Computed values

surface reaction CHCHCH_ads → C$_2$H$_2$_ads + CH_ads at the Al/Co-terminated (110) surface of CoAl | RPBE//rev-vdW-DF2 (remark: not checked against measurements) | reaction energy with each species adsorbed separately: -0.90 eV
clean ruthenium (0001) surface, reaction [C4H10O3P]H* + HfCl4 → [C4H10O3P]HfCl3* + HCl at a full inhibitor layer of butylphosphonic acid (bound by BuPO3H2 → PC4H10O3* + ½ H2; 5.7 per nm²), 1.57 nm² cell | optB88-vdW//r2SCAN+rVV10 (remark: not checked against measurements; a chelated product may be lower; the reference layer relaxed to a lower form; the separated products may be too high) | overall reaction energy, separated reactants to separated products: 1.48 eV
Si(110) surface with all other surface sites capped by H, reaction SiH3* → SiH* + H2(g) (elimination from an adsorbed fragment; the group's H leaves with one of its own H atoms) at two bonded surface atoms (Si-SiH3 and Si-H), 1.25 nm² cell | rev-vdW-DF2//r2SCAN+rVV10 (remark: not checked against measurements) | net reaction energy to the desorbed, separated products: 1.90 eV | E$_{rxn}$, adsorbed final state, no desorption: 1.83 eV | product desorption energy: 0.07 eV
Si$_{0.5}$Ge$_{0.5}$(100)-(2×1):H (one H per dimer atom), etch step (*Ge)2(*GeH)SiH + H(g) → (*Ge)(*GeH)SiH2 + *Ge• (H• breaking the Si-Ge back bond, from the Si side), at a site with one Si that starts bonded to H at 1.49, Ge at 2.38, Ge at 2.39 and Ge at 2.45 Å, whose 2.39 Å bond breaks, 1.22 nm² cell | RPBE//r2SCAN+rVV10 (remark: not checked against measurements; one random arrangement of the alloy) | E(product) − E(separated reactants): -1.15 eV
O$_3$* → O$_2$* + O* on Cu(111) | rev-vdW-DF2 (remark: not checked against measurements) | reaction energy with each species adsorbed separately: -1.63 eV
the reaction SiBrCl2* → SiBrCl* + Cl* on Si-terminated tetragonal MoSi2(112) | r2SCAN+rVV10//rev-vdW-DF2 (remark: not checked against measurements) | reaction energy with each species adsorbed separately: -0.37 eV
splitting of surface-bound N$_2$H$_4$ into 2 surface-bound NH$_2$ fragments on the (111) face of rhodium already carrying 3.0 CH$_2$CHCH$_2$ per square nanometer, 1.01 nm² cell | rev-vdW-DF2 (remark: not checked against measurements) | reaction energy with each species adsorbed separately: -1.42 eV
pristine TiN(100), reaction MoF6 → MoF5* + F* at a full inhibitor layer of bis(dimethylamino)dimethylsilane (bound by SiMe2(NMe2)2 → SiC4H12N* + C2H6N*; 1.1 per nm²), 1.78 nm² cell | rev-vdW-DF2//r2SCAN+rVV10 (remark: not checked against measurements; its electronic state is in doubt) | adsorbed-product state energy with respect to the isolated reactants: -5.53 eV
a-SiO$_2$ (4.1 OH/nm²), reaction [C2H3O2]* + MoOF4 → F* + [C2H3O2]MoOF3 at a full inhibitor layer of acetic acid (bound by AcOH + OH* → C2H3O2* + H2O; 3.4 per nm²), 1.45 nm² cell | rev-vdW-DF2//r2SCAN+rVV10 (remark: not checked against measurements; one patch of a glass that a learned potential made; the slab has a lower form) | adsorbed-product state energy with respect to the isolated reactants: -0.98 eV | overall reaction energy, separated reactants to separated products: -0.21 eV
reaction of adsorbed AlF with adsorbed H to form adsorbed Al and adsorbed HF on Mo(111) | r2SCAN+rVV10//rev-vdW-DF2 (remark: this method puts whole depositions too far uphill) | reaction energy with each species adsorbed separately: 1.81 eV
the reaction CHNH2* → CNH2* + H* on Co/Si-terminated CoSi(100) | optB88-vdW//rev-vdW-DF2 (remark: not checked against measurements) | reaction energy with each species adsorbed separately: 0.65 eV
clean tungsten (110) surface, reaction C2H5S* → C2H5* + S* at a full inhibitor layer of ethanethiol (bound by EtSH → C2H5S* + ½ H2; 6.1 per nm²), 1.48 nm² cell | RPBE//r2SCAN+rVV10 (remark: r2SCAN+rVV10 missed its lab check on layers' densities and losses; other bonds change too; the products may lie far above their lowest places) | energy of reaction to the adsorbed products: 0.14 eV